DFT results

According to optB88-vdW//rev-vdW-DF2, HCHO(ads) → HCO(ads) + H(ads) on Si-terminated NbSi2(10-12) (remark: the same calculation in rev-vdW-DF2 missed its lab check; the surface itself rearranges) has a forward activation barrier from the adsorbed reactant of 1.20 eV and an ETS − E(gas-phase reactant) of -0.78 eV.